First-principles data

## PbBi(110) surface (P4/mmm), 12.5 Å film
DFT (PBE) results
surface energy per unit area: 0.32 J/m2